Computed values

formula, symmetry, case, functional, remark, result
amorphous In-Ga-Zn oxide (In:Ga:Zn = 3:2:1), -, "O atom (neighbours Ga at 1.85 Å (which has 4 O), In at 2.15 Å (5 O), In at 2.28 Å (6 O)), defect-free, quenched sample 6", HSE06 ΔSCF on r2SCAN geometries, not checked against measurements; a learned potential made the glass, "O 1s chemical shift in binding energy, referenced to the average of all O sites in the defect-free film 0.01 eV"
amorphous Ga-Zn mixed oxide with a molar Ga-to-Zn ratio of 2:1, -, "O atom (of a hydroxyl; neighbours Ga at 1.90 Å (which has 3 O), Zn at 1.95 Å (4 O); H at 0.988 Å; 0.99 Å from the defect) at interstitial H (charge -1; as a hydroxyl; nearest metals Ga at 2.3 Å, Zn at 2.5 Å, Ga at 2.7 Å, Zn at 2.8 Å and Ga at 2.9 Å)", r2SCAN ΔSCF, "a learned potential made the glass; metals trap two of the electrons; without the cell's charged background, about 0.2 eV higher per unit of positive charge", "O 1s chemical shift in binding energy, referenced to the average of all O sites in the defect-free film 0.51 eV"
a-HfO₂ on a-InGaZnO₄, -, O atom (bonded to 1 Zn at 2.06 Å and 3 In at 2.12 to 2.18 Å; 5.3 Å from the defect's centre; 4.7 Å into the amorphous InGaZnO4 from the other interface) at an O vacancy (charge +2; 6.3 Å into the amorphous InGaZnO4 from the interface) in a stack, r2SCAN ΔSCF on HSE06 geometries, atoms' shifts narrowly missed their lab check; one small model of the interface; includes a wider rearrangement of the stack; atoms move off their sites, O 1s XPS peak shift toward higher binding energy from the average position inside the amorphous InGaZnO₄ before the defect is introduced 0.31 eV
amorphous oxide with a metal composition of In:Ga:Zn = 1:3:2, -, "O atom (neighbours Ga at 1.88 Å (which has 4 O), Zn at 1.97 Å (4 O), In at 2.22 Å (6 O), Ga at 2.26 Å (5 O); 3.1 Å from the defect) at an O vacancy holding two H (charge 0; as two H on metals; the missing O was bonded to 2 Ga and 2 Zn; nearest metals Zn at 1.9 Å, Ga at 2.0 Å, Ga at 2.1 Å, Zn at 2.4 Å and Zn at 3.4 Å)", HSE06 ΔSCF on r2SCAN geometries, not checked against measurements; a learned potential made the glass, "O 1s chemical shift in binding energy, referenced to the average of all O sites in the defect-free film -0.04 eV"
amorphous oxide with a metal composition of In:Ga:Zn = 3:1:1, -, "O atom (neighbours Ga at 1.86 Å (which has 4 O), In at 2.06 Å (4 O), In at 2.18 Å (6 O)), defect-free, melt-quenched sample 5", r2SCAN ΔSCF, not checked against measurements; a learned potential made the glass, "O 1s chemical shift in binding energy, referenced to the average of all O sites in the defect-free film 0.07 eV"
"hydroxylated wurtzite ZnO(10-10), with 3.0 terminal OH, 3.0 bridging OH and 3.0 H2O per nm²", -, "O atom (in C5HF6O2; bonded to C, and to Zn of the surface) of reacted hexafluoroacetylacetone (enol) (split into C5HF6O2 (on Zn) and H (on O)), coverage 0.75 per nm²", HSE06 ΔSCF on r2SCAN+rVV10 geometries, not checked against measurements; other products may be lower, core-level O 1s binding-energy shift relative to O bonded to C in gaseous Hhfac -2.29 eV
nitrogen-containing SiO₂ on the ±(0001) surfaces of 4H-SiC, -, O atom (bonded to 3 Si at 1.76 to 1.79 Å; 4.5 Å from the defect's centre; 5.4 Å into the amorphous SiO2 from the interface at the Si face (0001) of 4H-SiC) at an O vacancy (charge +2; 2.3 Å into the amorphous SiO2 from the interface at the C face (000-1) of 4H-SiC) in a stack, PBEsol ΔSCF on HSE06 geometries, atoms' shifts narrowly missed their lab check; one small model of the interface; not converged with the cell's size, "O 1s core-level shift relative to the same atom in the defect-free structure 3.36 eV; O 1s core-level shift in the initial-state approximation, with respect to the same atom in the absence of the defect 3.77 eV"
amorphous oxide with a metal composition of In:Ga:Zn = 1:2:1, -, O atom (of those within 4 Å) whose 1s level changes most at an O vacancy (charge 0), r2SCAN ΔSCF, not checked against measurements; a learned potential made the glass; some sites include a lasting rearrangement of the glass, "mean core-level binding-energy shift ΔEB of O 1s (4 sites bonded to 1 In and 2 Ga, zero at the O average of the defect-free film) 0.16 eV; mean shift in O 1s core-electron binding energy (ΔCEBE) across the 9 sites whose first coordination shell is 1 In, 1 Ga and 1 Zn, measured from the O average in the defect-free film -0.31 eV; mean shift in O 1s core-electron binding energy (ΔCEBE) across the 3 sites whose first coordination shell is 1 In, 1 Ga and 2 Zn, measured from the O average in the defect-free film -0.14 eV"
baddeleyite-type HfO₂, -, "Cuᵢ–La_Hf center, charge +2, atom: O with 1 Cu at 1.80 Å, 2 Hf at 2.18 to 2.25 Å and 1 La at 2.46 Å, 1.8 Å from the defect", r2SCAN ΔSCF, "such values missed their lab check; less sure, as charge may have moved towards the hole", oxygen 1s core-electron binding energy minus its value at the same site in the defect-free lattice 1.02 eV; ΔEB(O 1s) relative to the perfect-crystal O site average 0.78 eV; screening contribution to the O 1s binding-energy shift with respect to the corresponding site in the pristine crystal -0.60 eV
amorphous In-Zn mixed oxide with a molar In-to-Zn ratio of 1:3, -, "O atom (of a hydroxyl; neighbours Zn at 1.99 Å (which has 4 O), Zn at 1.99 Å (3 O), Zn at 2.25 Å (4 O); H at 0.993 Å; 0.99 Å from the defect) at an O vacancy holding two H (charge +2; as one H on metal and a hydroxyl; the missing O was bonded to 4 Zn; nearest metals Zn at 1.9 Å, Zn at 1.9 Å, Zn at 2.1 Å, Zn at 3.2 Å and Zn at 3.4 Å)", HSE06 ΔSCF on r2SCAN geometries, "a learned potential made the glass; without the cell's charged background, about 0.2 eV higher per unit of positive charge", "O 1s chemical shift in binding energy, referenced to the average of all O sites in the defect-free film 2.03 eV"
amorphous oxide with a metal composition of In:Ga:Zn = 1:3:6, -, "O atom (neighbours Zn at 1.95 Å (which has 4 O), Zn at 1.96 Å (4 O), Zn at 2.01 Å (4 O), Zn at 2.11 Å (4 O); 2.0 Å from the defect) at an O vacancy (charge +2; the missing O was bonded to 1 Ga and 3 Zn; nearest metals Zn at 2.0 Å, Zn at 2.1 Å, Zn at 2.1 Å, Ga at 2.5 Å and Zn at 3.2 Å)", HSE06 ΔSCF on r2SCAN geometries, "not checked against measurements; a learned potential made the glass; without the cell's charged background, about 0.2 eV higher per unit of positive charge", "O 1s chemical shift in binding energy, referenced to the average of all O sites in the defect-free film 0.19 eV"
"La₂O₃(0001) (hexagonal, hydroxylated, 10.0 OH/nm²)", -, "surface O atom (bonded to 2 H and 2 La; donating 2 H bonds to O; 0.3 Å above the adsorbate-free surface's top heavy atom) beside reacted HCl (split into Cl (on La) and H (on O)), adsorbed at an areal density of 0.83/nm²", HSE06 ΔSCF on r2SCAN+rVV10 geometries, "its lab check passed, but had no case like this; one of several forms of this termination; the surface is metastable, as it has a lower form; the substrate's O line converged slowly; other products may be lower; a little less sure, as it converged slowly", O 1s core-level shift with respect to the substrate line 4.16 eV
"Ru(0001), with a full layer of H in fcc hollows", -, "O atom (in a molecule with no bond to the surface; bonded to C and Hf; O-C 1.39 Å, O-Hf 1.90 Å) of intact adsorbed Hf(OMe)4, coverage 0.99 per nm²", r2SCAN ΔSCF on r2SCAN+rVV10 geometries, not checked against measurements; the hole is probably overscreened in this small cell, "core-level O 1s binding-energy shift (relative to O bonded to C and Hf in gaseous Hf(OMe)4, after adding the adsorbate-free surface's work function) 0.44 eV; final-state (screening) part of the O 1s shift (relative to O bonded to C and Hf in gaseous Hf(OMe)4, after adding the adsorbate-free surface's work function) -0.64 eV"
ordered Hf₀.₅Zr₀.₅O₂, Pc, "Ta_Hf–C_O center, polar orthorhombic phase, Hf and Zr in alternate (001) planes, charge +3, on the O site with 2 Hf at 2.04 to 2.13 Å and 1 Zr at 2.17 Å, atom: O with 1 C at 1.51 Å, 1 Ta at 2.05 Å, 1 Zr at 2.35 Å and 1 Hf at 2.65 Å, 1.5 Å from the defect", HSE06 ΔSCF on r2SCAN geometries, such values missed their lab check, oxygen 1s core-electron binding energy minus its value at the same site in the defect-free lattice 2.28 eV; ΔEB(O 1s) relative to the perfect-crystal O site average 2.03 eV
α-Al₂O₃, R3̄c, "La_Al–Ge_Al center, charge +1, atom: O with 3 Al at 1.88 to 2.00 Å and 1 Ge at 1.89 Å, 1.9 Å from the defect", PBEsol ΔSCF on r2SCAN geometries, such values missed their lab check, change in oxygen 1s binding energy from its perfect-crystal value 0.58 eV
a-Ta₂O₅ functionalized with OH at 4.7 groups/nm², -, "O atom (in C3H8AlO2; bonded to C and Al; accepting an H bond from O) of the adsorbed product of the step O-AlMe(OiPr)* + H2O → O-Al(OH)(OiPr)* + CH4 (earlier: AlMe2(OiPr) monomer binds at O-H and loses Me as CH4), adsorbed at an areal density of 0.79/nm²", PBEsol ΔSCF on r2SCAN+rVV10 geometries, "not checked against measurements; one small patch, and a learned potential made the glass; the surface is metastable, as it has a lower form; the product may have lower forms", O 1s core-level shift with respect to O bound to C and Al in gaseous dimethylaluminum isopropoxide -1.07 eV
amorphous oxide with a metal composition of In:Ga:Zn = 5:1:6, -, "O atom (neighbours Zn at 1.90 Å (which has 3 O), Zn at 1.90 Å (4 O), In at 2.06 Å (6 O); 3.2 Å from the defect) at an O vacancy with one H 3.2 Å away (charge -1; as H on metal; the missing O was bonded to 1 In, 1 Ga and 1 Zn; the metals nearest to the vacant site are In at 1.7 Å, In at 2.0 Å, In at 2.3 Å, Zn at 2.3 Å and Zn at 3.7 Å)", LAK ΔSCF on r2SCAN geometries, "not checked against measurements; a learned potential made the glass; the structure isn't a minimum in HSE06; metals trap two of the electrons, and in HSE06 such forms are almost never as stable as charge +1; without the cell's charged background, about 0.2 eV higher per unit of positive charge", "O 1s chemical shift in binding energy, referenced to the average of all O sites in the defect-free film -0.37 eV"
a-Al₂O₃ on a-In₃GaZn₂O₈, -, O atom (bonded to 2 Al at 1.72 to 1.93 Å and 1 In at 2.11 Å; 2.4 Å from the defect's centre; 0.9 Å into the amorphous Al2O3 from the interface) at an O vacancy (charge +2; 0.1 Å into the amorphous In3GaZn2O8 from the interface) in a stack, PBEsol ΔSCF on HSE06 geometries, atoms' shifts narrowly missed their lab check; one small model of the interface; includes a wider rearrangement of the stack; atoms move off their sites, O 1s XPS peak shift toward higher binding energy from the average position inside the amorphous Al₂O₃ before the defect is introduced -0.17 eV; O 1s initial-state shift with respect to the average binding energy in the interior of the amorphous Al₂O₃ without the defect 0.38 eV; core-hole screening part of the oxygen 1s XPS peak shift from the mean position inside the defect-free amorphous Al₂O₃ layer -0.55 eV
non-crystalline In₂O₃, -, "O atom (neighbours In at 2.15 Å (which has 6 O), In at 2.16 Å (5 O), In at 2.19 Å (5 O), In at 2.33 Å (4 O); 2.47 Å from the defect) at an O vacancy holding two H (charge 0; as two H on metals; the missing O was bonded to 4 In; nearest metals In at 2.0 Å, In at 2.2 Å, In at 2.3 Å, In at 2.4 Å and In at 3.3 Å)", HSE06 ΔSCF on r2SCAN geometries, not checked against measurements; a learned potential made the glass, "O 1s chemical shift in binding energy, referenced to the average of all O sites in the defect-free film -0.01 eV"
amorphous oxide with a metal composition of In:Ga:Zn = 2:1:3, -, "O atom (neighbours Zn at 2.10 Å (which has 5 O), In at 2.19 Å (5 O), In at 2.21 Å (5 O), In at 2.48 Å (6 O), In at 2.53 Å (6 O)), defect-free, melt-quenched sample 7", LAK ΔSCF on r2SCAN geometries, not checked against measurements; a learned potential made the glass, "O 1s chemical shift in binding energy, referenced to the average of all O sites in the defect-free film -0.09 eV"
non-crystalline Ga₂O₃, -, "O atom (of a hydroxyl; neighbours Ga at 1.89 Å (which has 5 O), Ga at 1.99 Å (4 O); H at 0.987 Å; 0.99 Å from the defect) at interstitial H (charge -1; as a hydroxyl; nearest metals Ga at 2.4 Å, Ga at 2.5 Å, Ga at 2.7 Å, Ga at 2.7 Å and Ga at 2.8 Å)", r2SCAN ΔSCF, "a learned potential made the glass; metals trap two of the electrons; without the cell's charged background, about 0.2 eV higher per unit of positive charge", "O 1s chemical shift in binding energy, referenced to the average of all O sites in the defect-free film 0.53 eV"
orthorhombic Hf0.5Zr0.5O2(100) on amorphous SiO2, -, O atom (bonded to 2 Hf at 2.08 to 2.22 Å and 1 Zr at 2.11 Å; 4.0 Å from the defect's centre; 4.6 Å into the orthorhombic Hf0.5Zr0.5O2 from the interface) at interstitial H (charge -1; 4.2 Å into the orthorhombic Hf0.5Zr0.5O2 from the interface) in a stack, PBEsol ΔSCF on HSE06 geometries, atoms' shifts narrowly missed their lab check; one small model of the interface; the alloy is an ordered stand-in, "O 1s XPS shift relative to the mean line of pristine orthorhombic Hf₀.₅Zr₀.₅O₂ -0.43 eV; initial-state effect on the O 1s core-level shift relative to the mean O 1s line of defect-free orthorhombic Hf₀.₅Zr₀.₅O₂ -0.38 eV; screening part of the O 1s XPS chemical shift, measured from the mean line position within the orthorhombic Hf₀.₅Zr₀.₅O₂ with the defect absent -0.05 eV"
amorphous In-Zn mixed oxide with a molar In-to-Zn ratio of 1:5, -, "O atom (neighbours Zn at 1.97 Å (which has 4 O), In at 2.06 Å (4 O), In at 2.10 Å (5 O); 2.43 Å from the defect) at an O vacancy holding one H (charge +1; as H on metal; the missing O was bonded to 2 In and 2 Zn; nearest metals Zn at 1.9 Å, In at 2.2 Å, In at 2.4 Å, Zn at 2.7 Å and Zn at 3.6 Å)", LAK ΔSCF on r2SCAN geometries, "not checked against measurements; a learned potential made the glass; without the cell's charged background, about 0.2 eV higher per unit of positive charge", "O 1s chemical shift in binding energy, referenced to the average of all O sites in the defect-free film 0.24 eV"
HfO₂ on Si(001) with an interfacial SiO₂ layer, -, O atom (bonded to 3 Hf at 1.99 to 2.19 Å; 2.8 Å from the defect's centre; 2.9 Å into the amorphous HfO2 from the SiO2/HfO2 interface nearest the channel's upper face) at an O vacancy (charge 0; 4.5 Å into the amorphous HfO2 from the SiO2/HfO2 interface nearest the channel's upper face) in a stack, PBEsol ΔSCF on HSE06 geometries, "atoms' shifts narrowly missed their lab check; one small model of the interface; without the defect, a final state kept from drawing electrons into an empty level; a final state kept from drawing electrons into an empty level", "O 1s core-level shift relative to the same atom in the defect-free structure -0.03 eV; O 1s core-level shift in the initial-state approximation, with respect to the same atom in the absence of the defect 0.03 eV; final-state contribution to the O 1s core-level shift relative to the same atom without the defect -0.06 eV"
amorphous Al2O3 on amorphous SiO2, -, O atom (bonded to 1 Si at 1.63 Å and 2 Al at 1.84 to 2.15 Å; 2.7 Å from the defect's centre; 0.3 Å into the amorphous SiO2 from the interface) at an O vacancy with added 2 H (charge 0; 1.3 Å into the amorphous Al2O3 from the interface) in a stack, r2SCAN ΔSCF on HSE06 geometries, atoms' shifts narrowly missed their lab check; one small model of the interface; includes this model's interface dipole, O 1s XPS peak shift toward higher binding energy from the average position inside the amorphous Al₂O₃ before the defect is introduced 0.03 eV
non-crystalline Al₂O₃ on the (2̄01) plane of beta-phase Ga₂O₃, -, O atom (bonded to 2 Al at 1.76 Å and 1 Ga at 2.27 Å; 2.1 Å from the defect's centre; 0.9 Å into the amorphous Al2O3 from the interface) at an O vacancy (charge +2; 1.0 Å into the amorphous Al2O3 from the interface) in a stack, HSE06 ΔSCF, atoms' shifts narrowly missed their lab check; one small model of the interface; the glass has partly ordered, O 1s core-level shift relative to the same atom in the defect-free structure 0.81 eV
amorphous oxide with a metal composition of In:Ga:Zn = 1:4:1, -, O atom (of those within 4 Å) whose 1s level changes most at an O vacancy (charge 0), HSE06 ΔSCF on r2SCAN geometries, not checked against measurements; a learned potential made the glass; some sites may ionize in a larger cell; some sites include a lasting rearrangement of the glass, "mean shift in O 1s core-electron binding energy (ΔCEBE) across the 3 sites whose first coordination shell is 1 In, 1 Ga and 1 Zn, measured from the O average in the defect-free film -0.69 eV"
amorphous In-Ga mixed oxide with a molar In-to-Ga ratio of 2:1, -, "O atom (neighbours In at 2.08 Å (which has 6 O), In at 2.11 Å (6 O), In at 2.13 Å (5 O); 2.84 Å from the defect) at an O vacancy holding one H (charge -1; as H on metal; the missing O was bonded to 2 In and 1 Ga; nearest metals In at 1.9 Å, In at 2.0 Å, Ga at 2.8 Å, In at 3.4 Å and In at 3.4 Å)", HSE06 ΔSCF on r2SCAN geometries, "not checked against measurements; a learned potential made the glass; it may ionize in a larger cell; metals trap two of the electrons, and in HSE06 such forms are almost never as stable as charge +1; includes a lasting rearrangement of the glass; without the cell's charged background, about 0.2 eV higher per unit of positive charge", "O 1s chemical shift in binding energy, referenced to the average of all O sites in the defect-free film -0.70 eV"
amorphous Ga-Zn mixed oxide with a molar Ga-to-Zn ratio of 5:1, -, "O atom (neighbours Ga at 1.89 Å (which has 4 O), Ga at 1.91 Å (5 O), Ga at 2.05 Å (5 O); 2.55 Å from the defect) at an O vacancy (charge +2; the missing O was bonded to 3 Ga and 1 Zn; nearest metals Ga at 1.9 Å, Ga at 2.3 Å, Zn at 2.5 Å, Ga at 2.8 Å and Ga at 3.0 Å)", LAK ΔSCF on r2SCAN geometries, "not checked against measurements; a learned potential made the glass; includes a lasting rearrangement of the glass; without the cell's charged background, about 0.2 eV higher per unit of positive charge", "O 1s chemical shift in binding energy, referenced to the average of all O sites in the defect-free film 0.58 eV"
"Si(100)-(2×1) with every dimer capped by one OH and one H, the OH groups aligned on one side of the row", -, "O atom (in C4H12O4Ti; bonded to C and Ti; one of 2 alike) of reacted Ti(OMe)4 (turned into C4H13O5Ti (with OH from the slab, on Si)), adsorbed at an areal density of 0.85/nm²", HSE06 ΔSCF on r2SCAN+rVV10 geometries, "not checked against measurements; the surface is metastable, as it has a lower form; other products may be lower", core-level O 1s binding-energy shift (relative to O bonded to C and Ti in gaseous Ti(OMe)4) -0.68 eV
Mo(110)/m-HfO₂(010)/Mo(110) stack with 5.6 extra O atoms per nm², -, O atom (bonded to 1 Mo at 1.93 Å and 1 Hf at 1.98 Å with an angle of 111°; 2.4 Å from the defect's centre; 2.0 Å into the monoclinic HfO2(010) from the electrode's outer plane) at interstitial H (4.1 Å into the monoclinic HfO2(010) from the electrode's outer plane) in a stack, LAK ΔSCF on r2SCAN geometries, atoms' shifts narrowly missed their lab check; one small model of the interface; includes a wider rearrangement of the stack; atoms move off their sites, O 1s core-level shift relative to the same atom in the defect-free structure -1.34 eV
"bare θ-TaN(0001), ending in Ta", -, "O atom (in C6MoO6; bonded to C, and to 3 Ta of the surface; one of 2 alike) of reacted Mo(CO)6 (split into C5MoO5 (on Ta) and CO (on Ta)), adsorbed at an areal density of 1.12/nm²", PBEsol ΔSCF on r2SCAN+rVV10 geometries, "not checked against measurements; the surface is metastable, as it has a lower form; other products may be lower", O 1s XPS chemical shift (work function of the adsorbate-free surface added) from O bound to C in gas-phase molybdenum hexacarbonyl -1.92 eV